AgHg2AlSe4 (space group I-42m) by evGW@r²SCAN → theoretical band gap E_g 1.0 eV
Si3C2 (space group Cm), -1.6% biaxial strain in the (001) plane by r2SCAN → N(E) within ~0.2 eV of E_F 0.129 states/eV per atom, strain energy E_s 5.684 meV atom⁻¹, average of the two in-plane principal stresses (tension taken as positive) -4.865 GPa
GaAlB2N4 (space group Amm2), -0.8% biaxial strain in the (001) plane by HSE06+BSE → refractive index at 589 nm including excitonic effects 2.289
In2SbBi (space group I-42d) by LDA → heat of formation 0.0 eV per atom
intermetallic Ta3W2Ru (space group P3m1) by r2SCAN → atomic volume 16 Å3/atom
tantalum hafnium niobium carbide (Ta2HfNbC2) (space group P-1) by HSE06 → heat of formation -0.7 eV per atom
intermetallic NiAu3 (space group P4/mmm) by HSE12s → theoretical band gap E_g 0.0 eV
K3Rb2CsTeS2Se3 (space group P1) by HSE06 → heat of formation -1.0 eV per atom
Pb4BeSSe4 (space group R3m) by PBEsol (remark: without LO-TO splitting) → ω_max(Γ) 391 1/cm
AlGa2InP2As2 (space group Cm) by LDA → atomic volume 22 Å3/atom
intermetallic Zn2Ag2Al (space group I4/mmm) by r2SCAN → atomic volume 16 Å3/atom
GeAs4STe6 (space group P-3m1) by rVV10 → directionally averaged hole effective mass (harmonic mean) 0.164 m_0, Voigt–Reuss–Hill shear modulus 25.37 GPa, Young's modulus (Voigt–Reuss–Hill average) 62.90 GPa, elastic stiffness c11 92.12 GPa, elastic stiffness c12 22.01 GPa
intermetallic SrMgGa2Al (space group I-4m2) by PBEsol → atomic volume 22 Å3/atom
intermetallic Sc3HgGa2 (space group P4/mmm) by PBEsol (remark: without LO-TO splitting) → ω_max(Γ) 226 1/cm
cesium gold bromide (Cs5AuBr4) (space group I4/mmm) by r2SCAN → atomic volume 49 Å3/atom
NbOIBr (space group P1) by r²SCAN+D3(BJ)-ATM → atomic volume 26 Å3/atom